Simulation summary

Q: What does PBEsol give for a neutral vacant tungsten site (site 1 of 7) in TaW7N8 (Pm) (32-site supercell, all Δμ = 0 relative to the elemental phases)?
A: The formation energy is -2.01 eV.

Task: estimate the r2SCAN result for a neutral silicon interstitial in ordered Cd0.5Zn0.5SiO3 (R3) (40-site supercell, all Δμ = 0 relative to the elemental phases) (remark: doubtful: it includes the strain energy of another functional's geometry).
Answer: formation energy 6.70 eV